## low quartz (silicon(IV) oxide), C–F defect pair (C_O–F_i), charge -1, atom: F with 1 C at 1.46 Å, part of the defect
r2SCAN ΔSCF results
remark: such values missed their lab check, which had only other elements
ΔE_B(F 1s) relative to F_O (q = +1): -6.47 eV
initial-state F 1s binding-energy shift with respect to the F_O defect with charge +1: -5.77 eV
F 1s XPS shift due to final-state effects (referenced to fluorine substituting for oxygen in the +1 charge state): -0.70 eV

## CO adsorbed on the clean m-ZrO2(-111) surface, coverage 0.75 per nm², intact
RPA+rSE@PBEsol//r2SCAN+rVV10 results
remark: not checked against measurements
electronic adsorption energy ΔE_ads, exothermic negative: -0.56 eV

## gas-phase reaction Ga(hfac)3 + H2O → Ga(OH)(hfac)2 + Hhfac, hfac: hexafluoroacetylacetonato
PBE0-D3(BJ) results
remark: not checked against measurements
reaction enthalpy ΔH_r at T = 298 K: 75.9 kJ/mol
ΔrS(298 K, 1 bar): 72 J/(mol K)

## bare W(110) surface, reaction AlMe2(OiPr) → AlC4H10O* + CH3* (AlMe2(OiPr) = isopropoxodimethylaluminium) at a full inhibitor layer of (dimethylamino)trimethylsilane (bound by SiMe3(NMe2) → SiC5H14N* + ½ H2; 2.0 per nm²), less one molecule per cell,, 1.48 nm² cell
r2SCAN+rVV10 results
remark: not checked against measurements
ΔE, separated reactants → adsorbed products: -3.05 eV

## gas-phase dissociation AlCl3(SMe2)⁺ (in loosely held pieces) → AlCl3 + Me2S⁺
ωB97M-V//ωB97X-D3(BJ) results
remark: not checked against measurements
dissociation energy D_0: 0.37 eV

## pristine RuAl (110) facet, surface Ru atom (bonded to 6 Al and 4 Ru, and to S of the adsorbate; 0.1 Å above the adsorbate-free surface's top heavy atom; one of 2 alike) beside reacted COS (split into CO (on Ru) and S (on Al and Ru)), coverage 1.00 per nm²
RPBE ΔSCF on r2SCAN+rVV10 geometries results
remark: its lab check passed, but had no case like this; its calibration, in a metal, may not carry over; other products may be lower
Ru 3d5/2 BE (vs. E_F, one-point calibration to experiment): 279.00 eV

## gas-phase reaction MgCl(NH2) → MgCl + NH2
a collision-limit estimate on r2SCAN-D4//PBE0-D3(BJ) results
remark: not checked against measurements
upper-limit estimate of log10(k_∞ / s⁻¹) at T = 200 °C: -18.5
upper-limit estimate of log10(k_∞ / s⁻¹) at T = 300 °C: -12.3
upper-limit estimate of log10(k_∞ / s⁻¹) at T = 400 °C: -8.0

## In2O3 in the amorphous state, In atom (with a share of the trapped electrons; neighbours O at 2.14, 2.14, 2.16 and 2.45 Å; nearest metal In at 2.88 Å; 3.1 Å from the defect) at interstitial H (charge -1; as a hydroxyl; nearest metals In at 2.4 Å, In at 2.5 Å, In at 2.6 Å, In at 2.8 Å and In at 3.1 Å)
HSE06 ΔSCF on r2SCAN geometries results
remark: not checked against measurements; a learned potential made the glass; the structure isn't a minimum in HSE06; metals trap two of the electrons, and in HSE06 such forms are almost never as stable as charge +1; includes a lasting rearrangement of the glass; without the cell's charged background, about 0.2 eV higher per unit of positive charge
In 3d BE shift vs. mean In BE of the defect-free film: 0.02 eV